UBi₆O₁₂ (space group R3̄, No. 148) by HSE => computed Eg 3.3 eV